With PBEsol, we obtain for Ca8N2Bi2TeSe (space group Amm2) (remark: doubtful) a low-frequency dielectric constant of 25.6.

With PBEsol, we obtain for LaCO3F (space group P-62m) (+1.2% shear strain between [0001] and [11-20]) (remark: without LO-TO splitting) a highest Γ-point phonon frequency of 1450 cm⁻¹.

Calculations on wurtzite cadmium telluride (uniaxial strain ε = +0.5% along [0001]) with HSE06 yield a unit cell dimension a of 4.630 Å, a c-axis lattice parameter of 7.636 Å, a ρ_calc of 5.622 g/cm^3, an average nearest-neighbor distance of 2.843 Å, a minimum first-shell coordination distance d_min of Te of 2.843 Å and a maximum first-shell bond length around tellurium of 2.851 Å. Experimentally, unstrained CdTe (hexagonal, P63mc) has a = 4.57, c = 7.47 Å. Experimentally, unstrained CdTe (wurtzite, P63mc) has a density of 5.9 g/cm³ (300 K).

Calculations on MgAlGaO4 (space group Cmc21) with r2SCAN+rVV10 yield a volume per atom of 8.9 Å^3/atom.